Simulation summary

SCAN+rVV10 predicts that HfRuAl$_2$ [F$\bar{4}$3m] has a V/N of 15.4 Å³ per atom.
r²SCAN gives ScPtPdZn [I$\bar{4}$m2] (remark: without LO-TO splitting) a highest optical phonon frequency at Γ of 260 cm-1.
MACE-MPA-0 (machine-learned potential) predicts that Ta$_4$ZnC$_2$P [P$\bar{6}$m2] (remark: without LO-TO splitting) has a highest optical phonon frequency at Γ of 519 cm-1.
optB86b-vdW gives ordered In$_{0.5}$Ga$_{0.5}$Se$_{0.75}$Te$_{0.25}$ [Cm] an average electron effective mass of 0.09 m₀.
PBEsol predicts that Ir$_2$RhTe$_3$S$_6$ [C2/m] has a formation energy per atom of -0.30 eV atom⁻¹.
r²SCAN predicts that zinc selenide [R3m] (+2% biaxial strain in the (0001) plane) has a strain energy of 7.363 meV per atom and a direction-averaged in-plane stress σ$_{ip}$ (positive for tension) of 2.518 GPa.
SOGGA11 predicts that IrPdCuAl [F-43m] (remark: without LO-TO splitting) has a highest optical phonon frequency at Γ of 276 cm-1.
LDA gives ordered Sc$_{0.5}$In$_{0.25}$Al$_{0.25}$N [R3m] a calculated direct band gap of 1.473 eV.
HSE06 predicts that EuAgSn$_3$ [I4mm] has a bulk modulus K of 49 GPa.
PET-OMat-S (machine-learned potential) predicts that YTlSe2 [P63/mmc] has an elastic constant C$_{44}$ of 18.68 GPa, a Poisson's ratio (Voigt–Reuss–Hill average) of 0.274, an aggregate compressional wave velocity V$_P$ of 3.208 km s⁻¹, an isotropic aggregate V$_S$ of 1.790 km s⁻¹ and a Θ$_D$ (elastic) of 192.0 K.
PBEsol predicts that Ca$_2$SnPtO$_6$ [C2/m] has a formation energy per atom of -2.02 eV atom⁻¹.
PET-MAD-S 1.6 (machine-learned potential) gives Ir2Zn3 [R-3m] a V/N of 13.8 Å³ per atom.
HSE06 predicts that TaRuSb [F$\bar{4}$3m] (+2.4% uniaxial strain along [001]) has a calculated E$_g$ of 1.22 eV.
PET-OMat-S (machine-learned potential) predicts that Ti$_2$Ta$_4$CN$_5$ [P3m1] has a Hill-averaged shear modulus G$_H$ of 174.3 GPa, a polycrystalline Young's modulus (Hill) of 436.1 GPa, an elastic constant C$_{11}$ of 546.8 GPa, an elastic constant C$_{12}$ of 155.9 GPa, an elastic constant C$_{13}$ of 131.0 GPa and an elastic constant C$_{33}$ of 708.7 GPa.
PBEsol gives MoPt2-type VPt$_2$ a lowest zone-center optical phonon frequency (negative if imaginary) of 110.9 cm-1.
HSE06 predicts that MgZn$_2$S$_2$Te [Imm2] has a calculated direct band gap of 2.272 eV.